DFT results

crystal, symmetry, method, mean interband ε2 from 800 to 2500 nm
cubic BaSrAuZn, F-43m, DFT-r2SCAN, 21
monoclinic Ba2Ga2Al3, C2/m, DFT-r2SCAN, 20
tetragonal Sr2Ag3ZnSn4, P-4m2, DFT-r2SCAN, 24
tetragonal Ba2PdAl7, P-4m2, DFT-r2SCAN, 29
monoclinic Au5Al2, C2/c, DFT-r2SCAN, 56
ScGaAl2, P4/mmm, DFT-r2SCAN, 13
monoclinic Y6SnP2S3, C2/m, DFT-r2SCAN, 8.8
orthorhombic PtBeSi, Pnma, DFT-r2SCAN, 16
La3Ir3Ga8, Immm, DFT-r2SCAN, 29
rhombohedral BaAg2Au9, R-3m, DFT-r2SCAN, 27
TmCu2Si2, I4/mmm, DFT-r2SCAN, 22
VCoNiZn, P4mm, DFT-r2SCAN, 27
Y4ZnN2S, P-6m2, DFT-r2SCAN, 21
La2Pd4ZnSb3, P-4m2, DFT-r2SCAN, 28
orthorhombic ScZr4As5, Immm, DFT-r2SCAN, 15
orthorhombic LaAs2, Cmce, r2SCAN+rVV10, 15
Pd8AlSb2, C2/m, DFT-r2SCAN, 38
rhombohedral Mg2Hf2Rh3, R-3m, DFT-r2SCAN, 32
Pt2ZrGe, Cmcm, DFT-r2SCAN, 17
orthorhombic Ba2Ni2Ag, Immm, DFT-r2SCAN, 25
tetragonal Sc2RhAl, P4/mmm, DFT-r2SCAN, 19
monoclinic Pd3Ag2Au6, C2/m, DFT-r2SCAN, 32
hexagonal Hf4AlSnC2, P-6m2, DFT-r2SCAN, 26
tetragonal AcRhSbO, P4/nmm, DFT-r2SCAN, 5.7
orthorhombic La6ZnGa5, Immm, DFT-r2SCAN, 35
HfZrNi4Al2, P-6m2, DFT-r2SCAN, 23
hexagonal ordered W0.5Mo0.5MnP2, P-6m2, DFT-r2SCAN, 31
tetragonal TlTe, I4/mcm, r2SCAN+rVV10, 14
trigonal TaMoC, P3m1, DFT-r2SCAN, 23
tetragonal Zr5CuZn4, P4/mmm, DFT-r2SCAN, 33
orthorhombic Y3Ir8B6, Fmmm, DFT-r2SCAN, 23
tetragonal YNiBC, P4/nmm, DFT-r2SCAN, 19